Computed values

Task: estimate the r2SCAN result for W5Ta [Cmmm].
Answer: Debye characteristic temperature from elastic data 358.1 K

Task: estimate the HSE06 result for InTlS [Cmcm].
Answer: atomic volume 29.1 Å3/atom

Q: What does HSE06 give for IrCsTe2 [R-3m] (+2.25% uniaxial strain along [0001], other dimensions held)?
A: The computed direct band gap is 1.633 eV.

Q: What does r2SCAN give for ZnLiKO2 [P3m1]?
A: The mean κ_lat (T = 300 K) is 6.754 W m⁻¹ K⁻¹, the κ_lat ⊥ c at 300 K is 7.743 W m⁻¹ K⁻¹, the lattice thermal conductivity κ_L along c at 300 K is 4.776 W m⁻¹ K⁻¹ and the κ_l,avg (300 K, no isotope scattering) is 6.865 W m⁻¹ K⁻¹.

Q: What does r²SCAN+D3(BJ) give for ordered InGaTe0.5Se2.5 [Cm]?
A: The E_form is -0.64 eV per atom.

Task: estimate the WC result for Bi2BaO6 [P-31m] (on the lattice of SrBi2O6).
Answer: computed electronic band gap 1.53 eV
When unstrained Bi2BaO6 (P-31m) is measured, the optical gap is 2.6 eV (diffuse reflectance).

Task: estimate the vdW-DF2 result for Pt3CoO6 [Cmmm] (at 8 GPa) (remark: not the ground state).
Answer: total magnetic moment per atom 0.30 μ_B/atom

Task: estimate the PET-OMat-S (machine-learned potential) result for VGa3O7 [R3m] (+1% biaxial strain in the (11-20) plane).
Answer: strain energy 1.602 meV per atom and mean in-plane stress (negative in compression) 2.049 GPa

Task: estimate the LDA result for ordered ZrS0.4Se1.2Te0.4 [P3m1].
Answer: D(E) averaged from about 0.4 eV below to about 0.4 eV above E_F 0.278 states/eV per atom

Task: estimate the PBEsol result for SnGe4C [Imm2] (at 3 GPa).
Answer: lowest optical phonon frequency at Γ (imaginary shown as negative) 45.82 cm^-1

Task: estimate the MACE-MPA-0 (machine-learned potential) result for AlCr [Pm-3m] (remark: not the ground state; without LO-TO splitting).
Answer: ω_max(Γ) 279 cm^-1

Q: What does vdW-DF-cx give for HfGeN2O [I4mm] (on the lattice of HfZrN2O)?
A: The D(E) averaged from about 0.2 eV below to about 0.2 eV above E_F is 0.075 states/eV per atom.

Q: What does r2SCAN give for CdBaO2 [Pnma]?
A: The E_form is -2.05 eV per atom.

Q: What does vdW-DF3-opt2 give for InSrGeH [P3m1]?
A: The lowest optical phonon frequency at Γ (imaginary shown as negative) is 100.7 cm^-1.

Q: What does r2SCAN give for ordered Ba2Al0.5Ga0.5Te4 [Pm]?
A: The E_form is -1.39 eV per atom.

Q: What does PBEsol+SOC give for inverse Heusler Mn2NiGa [F-43m]?
A: The D(E) averaged from about 0.2 eV below to about 0.2 eV above E_F is 1.633 states/eV per atom, the largest on-site spin moment is 3.310 Bohr magnetons and the maximum magnitude of the site-projected orbital moment is 0.045 Bohr magnetons.

Q: What does PBEsol give for Ti2Ge3C5 [P3m1]?
A: The lowest optical phonon frequency at Γ (imaginary shown as negative) is 84.73 cm^-1, the mean clamped-ion dielectric constant is 12.16, the mean κ_lat (T = 300 K) is 80.05 W m⁻¹ K⁻¹, the κ_lat ⊥ c at 300 K is 101.4 W m⁻¹ K⁻¹, the κ_l,avg (300 K, no isotope scattering) is 125.3 W m⁻¹ K⁻¹ and the n_avg (long-wavelength limit, mean over directions) is 3.486.

Q: What does r2SCAN give for CdNa2GeSeS3 [Cm]?
A: The compression modulus is 31 GPa.

Task: estimate the r2SCAN result for TaScMg2O6 [R3] (+0.75% biaxial strain in the (0001) plane).
Answer: strain component in the direction normal to (0001) -0.532 %

Q: What does HSE06 give for K2Li2PtO4 [C2/m] (+1% uniaxial strain along [001])?
A: The lowest optical phonon frequency at Γ (imaginary shown as negative) is 85.51 cm^-1.

Task: estimate the rVV10 result for Ir4Se3SF4 [R3m].
Answer: directionally averaged hole effective mass (harmonic mean) 0.783 m0, Voigt–Reuss–Hill shear modulus 22.74 GPa, Hill Young's modulus E_H 60.17 GPa, C11 154.8 GPa, C12 58.57 GPa and C13 28.82 GPa

Q: What does PBEsol give for Ni2C [P-62m]?
A: The atomic volume is 8.4 Å3/atom.

Q: What does PET-OMAD-S (machine-learned potential) give for ordered Rb0.5Cs0.5ScS2 [P-6m2]?
A: The compression modulus is 51 GPa.

Task: estimate the SCAN result for ScAgS2 [P3m1].
Answer: effective mass of electrons 0.92 m0